Hf2ZrS4Se2 in C2/m, No. 12, atomically thin sheet, 1-layer slab by r²SCAN+D3(BJ) (remark: doubtful) → electron effective mass 0.46 electron masses
lead molybdenum tungsten oxide (Pb2MoWO8) in I-4, No. 82 by DFT-PBEsol → electron effective mass 1.09 electron masses
gallium sulfide (GaS) in P-6m2, No. 187, atomically thin sheet, number of layers: 2 by PBE+D3(BJ) → electron effective mass 0.49 electron masses
O1-NiO2 in P-3m1, sheet, 1 layer by PBE+D3(BJ) → electron effective mass 1.03 electron masses
hafnium zirconium sulfide (HfZrS4) in P2/m, No. 10, atomically thin sheet, number of layers: 2 by PBE+D3(BJ) (remark: doubtful) → electron effective mass 0.42 electron masses
ZnSiN2 in R3m, No. 160 by DFT-PBE → electron effective mass 0.23 electron masses
BiSbP2O10 in P-1, No. 2 by BLYP → electron effective mass 1.18 electron masses
Mg4AsBr4Cl in P-6, No. 174 by DFT (LDA) → electron effective mass 0.25 electron masses
ZrAsBr in P3m1, sheet, 2 layers by DFT (LDA) → electron effective mass 1.27 electron masses
BN in P-6m2 by DFT (LDA) → electron effective mass 0.85 electron masses
strontium calcium tin oxide (SrCaSn2O6) in Fm-3m, No. 225 by DFT (LDA) → electron effective mass 0.23 electron masses
3R-MoSe2, atomically thin sheet, 1-layer slab by DFT (LDA) (remark: doubtful) → electron effective mass 0.56 electron masses
aluminum indium phosphide (AlIn3P4) in P-43m, No. 215 by WC → electron effective mass 0.10 electron masses
As2SeS2 in Cm, No. 8 by rev-vdW-DF2 (remark: doubtful) → electron effective mass 0.33 electron masses
TiSiC2 in P3m1 by DFT-PBE → electron effective mass 0.78 electron masses
SnPtS2Se2 in P2/m, No. 10 by r²SCAN+rVV10 → electron effective mass 0.56 electron masses
YBiSSe2 in R3m by optB86b-vdW → electron effective mass 0.27 electron masses
Al6As2PSb3 in Cm, No. 8 by r²SCAN+rVV10 → electron effective mass 0.14 electron masses
Ga4Al2As3NP2 in C2 by DFT-PBE → electron effective mass 0.07 electron masses
Cd2Zn6S6TeSe in Pm by BLYP+D3 → electron effective mass 0.13 electron masses
cadmium aluminum indium oxide (Cd2AlIn3O8) in R-3m, No. 166 by DFT (LDA) → electron effective mass 0.19 electron masses
Sb2SSeTe in P21/m, No. 11, atomically thin sheet, number of layers: 2 by PBE+D3(BJ) → electron effective mass 0.12 electron masses
HfPtS2Se2 in Pm, No. 6 by rev-vdW-DF2 (remark: doubtful) → electron effective mass 0.52 electron masses
indium gallium aluminum antimonide (InGaAl2Sb4) in Cm, No. 8 by DFT (LDA) (remark: doubtful: the gap is so narrow that the bands may be inverted) → electron effective mass 0.03 electron masses